a-TiO2 with an OH site density of 4.1 sites/nm², MoO2Cl2 adsorbed on a full inhibitor layer of butanethiol (bound by BuSH + OH* → C4H9S* + H2O; 2.7 per nm²), lateral cell area: 1.46 nm² by r²SCAN+rVV10 (remark: one patch of a glass that a learned potential made) => shortest distance from the molecule's Cl to the surface's Ti 2.46 Å, shortest distance from the molecule's Mo to an inhibitor's S 2.49 Å, height of the precursor's Mo above the undisturbed layer's top heavy atom -1.5 Å, net Bader charge of the adsorbed molecule -0.27 e
clean TiSi2(001) with the C54 structure, HfCl4 adsorbed on a full inhibitor layer of butanal (bound by butanal → C4H7O* + H*; 3.8 per nm²), lateral cell area: 1.57 nm² by r²SCAN+rVV10 (remark: the inhibitors move aside, over an unknown barrier; the slab has a lower form) => shortest distance from the molecule's Cl to the surface's Ti 2.52 Å, shortest distance from the molecule's Hf to an inhibitor's O 2.04 Å, height of the precursor's Hf above the undisturbed layer's top heavy atom -2.0 Å, net Bader charge of the adsorbed molecule -0.13 e
bare TiC(100), HfCl4 adsorbed on a full inhibitor layer of butanethiol (bound by BuSH → C4H9S* + H*; 2.5 per nm²), 1.21 nm² cell by r²SCAN+rVV10 => shortest distance from the molecule's Cl to the surface's Ti 2.68 Å, shortest distance from the molecule's Hf to the surface's C 2.16 Å, height of the precursor's Hf above the undisturbed layer's top heavy atom -2.2 Å, net Bader charge of the adsorbed molecule -0.48 e
clean TiN(100) surface, MoCl5 adsorbed on a full inhibitor layer of acetic acid (bound by AcOH → C2H3O2* + ½ H2; 5.6 per nm²), less one molecule per cell,, lateral cell area: 1.78 nm² by r²SCAN+rVV10 => shortest distance from the molecule's Cl to the surface's Ti 2.43 Å, height of the precursor's Mo above the undisturbed layer's top heavy atom 0.1 Å, net Bader charge of the adsorbed molecule -1.33 e